With GGA-PBEsol, we obtain for Se substituting for I (site 1 of 2) in RbKPb2I6 (R3) (1 in 18) a ΔE$_{sub}$ of 1.99 eV.

Calculations on a lanthanum substitutional on yttrium ($\mathrm{La_{Y}}$) in yttrium scandium aluminum oxide Y$_{2}$ScAlO$_{6}$ (P2$_{1}$/c) (1/8 substitution) with AM05 (remark: doubtful: it includes the strain energy of another functional's geometry) yield a ΔE$_{sub}$ of 0.39 eV.

With HSE06 hybrid DFT, we obtain for a magnesium substitutional on indium ($\mathrm{Mg_{In}}$) in intermetallic LaAuZn$_{2}$In (I$\bar{4}$m2) (1/5 substitution) a ΔE$_{sub}$ of 0.37 eV.

Calculations on Mn substituting for Ta in L12 TaIr3 (Pm-3m) (1 in 8) with r2SCAN meta-GGA (remark: doubtful) yield a ΔE$_{sub}$ of 2.06 eV.

Calculations on a ruthenium substitutional on titanium ($\mathrm{Ru_{Ti}}$) (next to 4 C and 2 N) in HfTi$_{3}$C$_{2}$N$_{2}$ (P4/mmm) (1/12 substitution) with DFT-LDA (remark: doubtful: it includes the strain energy of another functional's geometry) yield a ΔE$_{sub}$ of 4.09 eV.

Calculations on a rhenium substitutional on nickel ($\mathrm{Re_{Ni}}$) in rhombohedral Ni$_{3}$C (1/24 substitution) with HSE06 hybrid DFT yield a ΔE$_{sub}$ of 0.59 eV.

Calculations on an antimony substitutional on silicon ($\mathrm{Sb_{Si}}$) in hexagonal Nb$_{5}$Si$_{3}$ (1/12 substitution) with r²SCAN+SOC yield a ΔE$_{sub}$ of 1.42 eV.

Calculations on an iron substitutional on manganese ($\mathrm{Fe_{Mn}}$) in calcium manganese fluoride CaMnF$_{6}$ (Fm$\bar{3}$m) (1/4 substitution) with r2SCAN meta-GGA yield a ΔE$_{sub}$ of 2.86 eV.

With DFT-LDA, we obtain for a silicon substitutional on germanium ($\mathrm{Si_{Ge}}$) (3-fold site) in lanthanum cobalt germanide La$_{3}$Co$_{2}$Ge$_{4}$ (C2/m) (1/12 substitution) (remark: doubtful: it includes the strain energy of another functional's geometry) a ΔE$_{sub}$ of -0.12 eV.

Calculations on a strontium substitutional on lanthanum ($\mathrm{Sr_{La}}$) in lanthanum yttrium oxide LaYO$_{3}$ (P$\bar{6}$m2) (1/6 substitution) with r²SCAN+SOC yield a ΔE$_{sub}$ of 3.49 eV.

With DFT-LDA, we obtain for Cr substituting for Nb in A15 Nb3Pt (Pm-3n) (1 in 24) (remark: doubtful: it includes the strain energy of another functional's geometry) a ΔE$_{sub}$ of 1.03 eV.

With r2SCAN meta-GGA, we obtain for a lead substitutional on tin ($\mathrm{Pb_{Sn}}$) in intermetallic PtPd$_{9}$Sn$_{2}$ (P4/mmm) (1/8 substitution) a ΔE$_{sub}$ of 0.83 eV.